Calculated properties

We ran r2SCAN on Mg6Pd7Al16 (space group Fm-3m) and found that its mean Bader basin volume V_Bader of Mg is 7.8 Å³, its mean Bader basin volume V_Bader of Pd is 34.8 Å³ and its mean Bader basin volume V_Bader of Al is 11.6 Å³. We ran r2SCAN on ZrV2B6 (space group P6/mmm) and found that its mean Bader basin volume V_Bader of Zr is 10.7 Å³, its mean Bader basin volume V_Bader of V is 8.9 Å³ and its mean Bader basin volume V_Bader of B is 8.4 Å³. When YCu2F6 (space group C2/m) is calculated with r2SCAN+U, the nearest-neighbour bond length d(Cu–F) is 1.98 Å and the nearest-neighbour bond length d(Y–F) is 2.20 Å. When Sr3TlBi2 (space group Immm) is calculated with r2SCAN+rVV10, the E_f is -0.95 eV/atom. When Na2NiRh3F12 (space group R-3m) is calculated with r2SCAN+U, the magnetic moment on the nickel atom is 1.75 μB and the magnetic moment on the rhodium atom is -0.24 μB. We ran r2SCAN+rVV10 on Rb2CuRhBr6 (space group P-3m1) and found that its CBM effective mass is 1.00 m₀. We ran r2SCAN on half-Heusler TaPtGa and found that its mean Bader basin volume V_Bader of Ta is 14.8 Å³, its mean Bader basin volume V_Bader of Pt is 24.7 Å³ and its mean Bader basin volume V_Bader of Ga is 15.0 Å³. When Fr5HI4 (space group I4) is calculated with r2SCAN+rVV10, the nearest-neighbour bond length d(Fr–H) is 3.19 Å and the nearest-neighbour bond length d(Fr–I) is 3.80 Å. We ran r2SCAN+rVV10 on AgNbBr6 (space group R-3) and found that its mean Bader basin volume V_Bader of Ag is 19.4 Å³, its mean Bader basin volume V_Bader of Nb is 12.3 Å³ and its mean Bader basin volume V_Bader of Br is 32.1 Å³. When BiGaO3 (space group R-3) is calculated with r2SCAN+rVV10, the cell volume per atom is 14.5 Å3/atom. We ran r2SCAN on Y5MgAg6 (space group Immm) and found that its cell volume per atom is 23.0 Å3/atom. When LaFeNiAs2 (space group I-4m2) is calculated with r2SCAN, the g(E_F) is 0.55 per eV per atom. We ran r2SCAN on YCo3Ni2 (space group P6/mmm) and found that its absorptive part of the interband relative permittivity at 3 eV is 13 and its absorptive part of the interband relative permittivity at 5 eV is 6.1. We ran r2SCAN+rVV10 on LaYGeCl2 (space group P3m1) and found that its E_f is -1.97 eV/atom. When Fr2Mg2Po3 (space group C2/m) is calculated with r2SCAN+rVV10, the electron effective mass along a direction 7° from the reciprocal axis c* is 0.18 m₀ and the electron effective mass perpendicular to that direction is 0.16 m₀. When Mg2Ag3In (space group Cmmm) is calculated with r2SCAN, the absorption cross section per unit volume of a small sphere in water from 400 to 700 nm is 10 μm²/μm³ and the absorption cross section per unit volume of a small sphere in water from 700 to 1350 nm is 4.4 μm²/μm³.